Computed values

We ran rev-vdW-DF2 on Sc(Me-amd)3 adsorbed on Al/Sc-terminated Al3Sc(111) precovered with 3.4 C2H5 per nm² (2.03 nm² cell, Me-amd: N,N'-dimethylacetamidinate) and found that its d_max(Sc-C) within the adsorbate is 2.63 Å and its adsorbate C–C bond length is 1.51 Å.

When an ordered monolayer of the alcohol C8H18O (R-OH → RO* + ½ H2, R = octyl) on clean Cu(100) is calculated with r2SCAN+rVV10 on rev-vdW-DF2 geometries (remark: not checked against measurements; a small difference, which magnifies errors), the energy change per molecule added on taking the packing density from 3.94 to 4.51 per nm² (negative if energy is released) is -1.4 eV and the energy change per molecule added on taking the packing density from 4.51 to 5.26 per nm² (negative if energy is released) is -1.4 eV.

We ran r2SCAN+rVV10 with PBEsol's Born charges and ε∞ on perovskite-phase SrTiO3 with 1 indium and 1 niobium co-substituted for titanium in every 8 formula units (lowest-energy config. found, stress = 0, SG P1, pseudocubic a ≤ b ≤ c, single domain, 0 K, const. strain) (remark: this method missed its lab check; functionals disagree over twofold along one direction; the cell is polar, so this may be a frozen ferroelectric's response; omits the quantum motion that keeps real SrTiO3 non-polar) and found that its avg. static dielectric constant κ is 150, its ε_s along a is 193, its static dielectric tensor component ε_bb is 66.0 and its ε_c(0) is 192.

When a Ga atom (bonded to 4 O at 1.83 to 1.86 Å) in amorphous In-Ga-Zn-O (In:Ga:Zn = 1:4:1) (pristine structure from quench run 4) is calculated with DFT (r2SCAN) (remark: such values missed their lab check; a learned potential made the glass), the ⁷¹Ga quadrupole coupling constant (C_Q) is -8.4 MHz and the asymmetry parameter of the nuclear quadrupole interaction is 0.64.

We ran optB88-vdW//rev-vdW-DF2 on Ru(CH3)Cp(CO)2 adsorbed on Ru(0001) precovered with 7.5 CO per nm² (A = 1.59 nm²) (remark: the same calculation in rev-vdW-DF2 missed its lab check on clean surfaces) and found that its chemisorption or physisorption energy (negative if bound) is -2.23 eV.

When the first activated complex formed when an aqueous NH2O⁻ ion breaks the silicon–germanium bond of the SiGe model compound SiH(OH)2-GeH3 (3 further explicit waters, etchant at 1 mol/L, associative path; at this point: Si-O forms) is calculated with B3LYP-D4/C-PCM, the r(Si–Ge_leaving) is 2.395 Å, the imaginary frequency magnitude is 120 cm^-1, the length of the forming Si–O bond is 2.326 Å and the angle of the bond being formed to the leaving-group bond is 78 degrees.

When the band of the antisymmetric Hf-O stretch of O bonded to three Hf (mixed with the skeletal bend at Hf bonded to six O; skeletal bend at Hf bonded to seven O; the higher in wavenumber of 2 such; one mode per cell) at the reacting site before the step O-H* + O-HfCl3* → (O)2HfCl2* + HCl (earlier: HfCl4 binds at O-H and loses Cl as HCl; one surface proton had also moved) on hydroxylated m-HfO2(001) with 7.6 bridging OH/nm² (simulation cell of 1.1 nm²) is calculated with DFT-PBEsol (remark: not checked against measurements), the per-cell infrared absorption intensity for light polarized normal to the surface is 99 km/mol.

When interstitial H next to interstitial H in zinc-blende ZnSe in F-43m (charge 0, atom: Zn with 4 Se at 2.44 to 2.46 Å, 4.6 Å from the defect) is calculated with r2SCAN ΔSCF (remark: such values missed their lab check, which had only other elements), the Zn 2p binding energy shift with respect to the pristine bulk is -0.02 eV, the initial-state contribution to the Zn 2p core-level shift relative to the perfect crystal is -0.02 eV and the core-hole screening component of the zinc 2p XPS chemical shift vs. the defect-free crystal is 0.00 eV.

We ran hybrid DFT (HSE06) on a lithium-for-gallium substitution adjacent to a zirconium-for-gallium substitution in beta-Ga2O3 (charge 0, spin 1/2, on the Ga site with 4 O at a mean 1.84 Å and the Ga site with 6 O at a mean 2.00 Å, about C1 symmetry, nucleus: Li with 4 O at 1.86 to 1.94 Å, part of the defect, 1.94 Å from the atom with the most spin) and found that its ⁷Li Fermi contact coupling A_iso is -2.94 MHz, its dipolar HFCC A_dip of ⁷Li (A∥ = A_iso + 2A_dip) is 2.86 MHz, its nuclear quadrupole coupling constant of lithium-7 is -0.16 MHz, its site spin magnetisation (Voronoi-cell integration) is -0.003 electrons and its integrated p spin density inside the atomic PAW sphere is -0.001 electrons.

We ran r2SCAN with half a core hole on an O atom (neighbours Ga at 1.83 Å (which has 4 O), Zn at 1.90 Å (4 O), In at 2.11 Å (6 O)) in amorphous In-Ga-Zn oxide (In:Ga:Zn = 2:1:1) (defect-free, quenched sample 7, 1 eV broadening, energy scale calibrated to ZnO's measured peak) (remark: not checked against measurements; a learned potential made the glass) and found that its cross-section at the top of the only O K-edge NEXAFS peak is 1.08 Mb.

When a Ga atom (bonded to 4 O; 3.81 Å from the defect) at an O vacancy holding one H (charge +1; as H on metal; the missing O was bonded to 3 Ga; nearest metals Ga at 1.6 Å, Ga at 1.9 Å, Ga at 2.3 Å, Ga at 3.2 Å and Ga at 3.6 Å) in amorphous gallium-zinc oxide (5:1 Ga:Zn) is calculated with LAK on r2SCAN geometries (remark: such values missed their lab check; a learned potential made the glass; includes a lasting rearrangement of the glass), the ⁷¹Ga quadrupole coupling constant (C_Q) is -14.3 MHz.

When gaseous Sr(C5Me5) (name: (pentamethylcyclopentadienyl)strontium) is calculated with G0W0@ωB97X-D3(BJ)//ωB97X-D3(BJ) (remark: not checked against measurements), the E_B of occupied level 7 (numbered from the HOMO, degenerate levels grouped) is 13.7 eV, the E_B of occupied level 8 (numbered from the HOMO, degenerate levels grouped) is 14.3 eV, the E_B of occupied level 9 (numbered from the HOMO, degenerate levels grouped) is 14.5 eV, the E_B of occupied level 10 (numbered from the HOMO, degenerate levels grouped) is 14.8 eV, the E_B of occupied level 11 (numbered from the HOMO, degenerate levels grouped) is 15.0 eV and the E_B of occupied level 12 (numbered from the HOMO, degenerate levels grouped) is 16.5 eV.

We ran r2SCAN+rVV10 on the reaction Zr(OCH3)2* + F* + Si(CH3)3(OCH3)(g) → Zr(OCH3)3* + SiF(CH3)3(g) at the added Zr atom (originally bonded to 6 F) on β-ZrF4(100) with one added ZrF4 unit (1.54 nm² cell) (remark: not checked against measurements) and found that its reaction energy for uptake of the ligand is -0.45 eV.

When a hafnium-for-aluminum substitution adjacent to a nitrogen-for-oxygen substitution in θ-Al2O3 in C2/m, #12 (charge -1, spin 1/2, on the Al site with 6 O at a mean 1.93 Å and the O site with 4 Al at a mean 1.93 Å, about Cs symmetry, nucleus: Hf with 1 N at 2.02 Å and 5 O at 2.04 to 2.29 Å, part of the defect and with the most spin) is calculated with hybrid DFT (HSE06) (remark: hardly checked against measurements for such a metal; the orbital term is left out, and may be large; the isotropic part lacks core polarization), the smallest-magnitude principal value of the ¹⁷⁷Hf hyperfine tensor is 185 MHz, the ¹⁷⁷Hf A-tensor eigenvalue of intermediate magnitude is 204 MHz and the ¹⁷⁷Hf A-tensor eigenvalue of largest magnitude is 223 MHz.

We ran DFT (r2SCAN) on SnS-type Pb2SSe monolayer, PbS side up and PbSe side down (relaxed from a polar initial structure) (remark: not checked against measurements) and found that its energy of the valence band top measured from the vacuum level above is -4.543 eV and its conduction band minimum relative to the top vacuum level is -2.678 eV.

When the etch step F2(g) → F (on a further Si) + F (on the site's own Si), with the surface's Ge-Si and Si-Ge parted (the first reaction of F2 near the Si-Si back bond of (*Ge)(*Si)SiF2; once the site has reacted with 1 F2) on (2×1)-reconstructed Si0.5Ge0.5(100) surface with each dimer atom terminated by one fluorine atom (at a site with one Si that starts bonded to F at 1.59, F at 1.59, Si at 2.34 and Ge at 2.38 Å, 1.22 nm² cell) is calculated with HSE06-D3(BJ)//r2SCAN+rVV10 (remark: its k-points omit Γ, so the gap may be too wide; one random arrangement of the alloy), the theoretical HOMO–LUMO gap of the thin slab before the step, including surface states is 1.90 eV, the vacuum-referenced highest occupied eigenvalue of the slab prior to the step is -7.40 eV, the slab LUMO energy vs. vacuum before the reaction step is -5.50 eV and the theoretical E_g of the thin slab with adsorbed products, surface states included is 1.72 eV.